With PBEsol+D3(BJ), we obtain for an atomically thin sheet of SrH2S2 (two layers, parallel, H over Sr) an ionisation energy of 5.21 eV.
With vdW-DF2, we obtain for CrMoP2 [P-3m1] (1 + 1 superlattice) a DOS near E_F (about ±0.4 eV) of 0.567 states/eV per atom.
With WC, we obtain for tetragonal Ga2Au2Ba [P4/nmm, tetragonal] a volume per atom of 22.2 Å³ per atom.
Calculations on rhombohedral Ag2AuPt [R-3m, rhombohedral] (4 + 4 superlattice) with DFT-PBEsol yield a volume per atom of 16.2 Å³ per atom.